H-terminated Si(100)-(2×1) with one H per dimer atom, reaction Si-H* + MoCl5 → Si-MoCl4* + HCl (ligand exchange on a hydrogen-ended surface), surface supercell of 1.18 nm² / r2SCAN+rVV10 / zero-point vibrational energy (ZPVE) correction to the barrier height, measured from the adsorbed state -0.07 eV / ZPE contribution to the saddle-point energy relative to the separated reactants -0.07 eV / ΔZPE_ads before reaction 0.01 eV / zero-point vibrational energy (ZPVE) correction to the reaction energy between separated reactants and separated products -0.04 eV